First-principles data

| Crystal | Symmetry | System | Theory | Remark | ΔE_sub [eV] |
|---|---|---|---|---|---|
| VW2MoSi8 | P4/mmm | germanium replacing silicon (next to 5 Si, 4 V and 1 W), substituted fraction x = 1/32 | r2SCAN | - | 0.6 |
| K3H2GeNO3 | P-1 | indium replacing germanium, substituted fraction x = 1/4 | mBEEF | doubtful: it includes the strain energy of another functional's geometry | 3.9 |
| MgB7 | C2/m | N substituting for B (site 2 of 5), 1 in 56 | PBEsol | - | -0.1 |
| La6RhSb2 | P31m | tin replacing antimony, substituted fraction x = 1/6 | HSE06 | doubtful: it includes the strain energy of another functional's geometry | 1.1 |
| Ca2GaAl | Cmcm | In substituting for Al, 1 in 8 | r2SCAN | - | -0.3 |
| BaCu2O2 | I4_1/amd | mercury replacing copper, substituted fraction x = 1/12 | HSE06 | - | 1.8 |
| Hf6PtSn | Pm-3 | copper replacing platinum, substituted fraction x = 1/4 | GAM | - | 2.1 |
| BaIr8P4 | P-1 | tellurium replacing phosphorus, substituted fraction x = 1/8 | TM | doubtful: it includes the strain energy of another functional's geometry | 2.2 |